Calculated properties

DFT (LDA) gives neutral antisite Cr on the Hf sublattice in HfTiCr4 (space group F-43m) (24 atoms per supercell) a DOS near E_F (about ±0.4 eV) of 0.843 states/eV per atom.

MACE-MPA-0 (machine-learned potential) predicts that a Ru-on-Cd substitution in stannite-type Cu2CdSiTe4 (1 of 4 replaced) has a ΔE_sub of 2.1 eV.

DFT (r2SCAN) predicts that the (001) Sc2NiCu6 surface (space group C2/m) (film thickness 11.2 Å) has an average nearest-neighbor distance ⟨d_NN⟩ of 2.509 Å, a film thickness (nucleus to nucleus) of 9.515 Å and a shortest interatomic contact of 2.454 Å.

hybrid DFT (HSE06) predicts that a neutral H interstitial in NaMnBi (space group P4/nmm) (24-atom cell) (remark: doubtful) has a net μ_spin per cell of 0.000 Bohr magnetons and a max. atomic spin moment m_s of 4.288 Bohr magnetons.